With AM05, we obtain for a (001) slab of K2NiF4-type Sr₂MnO₄ (12.5 Å slab) (remark: not the ground state; doubtful: it includes the strain energy of another functional's geometry) a surface energy of 0.61 J/m².
With Buckingham (force field), we obtain for the (100) surface of anatase TiO2 [I41/amd] (3.8 Å film) a surface energy of 1.58 J/m². Experimentally, TiO2 (anatase, I41/amd) has a mean surface energy of 0.7 J/m².
With DFT-PBE, we obtain for a (11-20) slab of rhombohedral InAl₂BSb₄ [R3m] (6.3 Å slab) (remark: doubtful: it includes the strain energy of another functional's geometry) a surface energy of 0.29 J/m².
With optB86b-vdW, we obtain for a (110) slab of CsCl-type AuMg (4.6 Å slab) (remark: doubtful: it includes the strain energy of another functional's geometry) a surface energy of 1.04 J/m².
With PET-OMAD-S (machine-learned potential), we obtain for a (110) slab of zincblende CdTe [F-43m] (11.5 Å slab) a surface energy of 0.26 J/m².
Calculations on a (100) slab of monoclinic PbSnS₂ [C2/m] (20.6 Å slab) with PET-OMat-S (machine-learned potential) yield a surface energy of 0.21 J/m².
Calculations on a (001) slab of monoclinic HfO₂ [P2₁/c] (5.3 Å slab) with MACE-MPA-0 (machine-learned potential) yield a surface energy of 0.98 J/m².
Calculations on the (11-20) surface of InGaP2 [P3m1] (6.0 Å film) with PBEsol+D3(BJ) (remark: doubtful: it includes the strain energy of another functional's geometry) yield a surface energy of 0.99 J/m².
With PET-OMat-S (machine-learned potential), we obtain for a (010) slab of orthorhombic TiMo [Cmmm] (7.0 Å slab) a surface energy of 1.99 J/m².
With DFT-PBE, we obtain for a (11-20) slab of rhombohedral MgZn₃O₄ [R3m] (4.8 Å slab) (remark: doubtful: it includes the strain energy of another functional's geometry) a surface energy of 1.06 J/m².
Calculations on a (100) slab of tetragonal Sc₂Ni₂Sn [P4/mbm] (10.5 Å slab) with DFT-PBEsol yield a surface energy of 1.60 J/m².
Calculations on a (0001) slab of D019 LaAl₃ (9.2 Å slab) with PET-MAD-S 1.6 (machine-learned potential) yield a surface energy of 1.13 J/m².
Calculations on a (11-20) slab of trigonal Mg₂Zn₂S₃Se [P3m1] (9.8 Å slab) with WC yield a surface energy of 0.57 J/m².
Calculations on a (001) slab of scheelite-type AgReO₄ (8.7 Å slab) with DFT-PBE yield a surface energy of 0.15 J/m².
With DFT-PBEsol, we obtain for the (100) surface of perovskite BaZrS3 [Pnma] (3.5 Å film) a surface energy of 0.91 J/m².
With rev-vdW-DF2, we obtain for the (110) surface of Hf3CN2 [I4/mmm] (6.9 Å film) (remark: doubtful: it includes the strain energy of another functional's geometry) a surface energy of 1.99 J/m².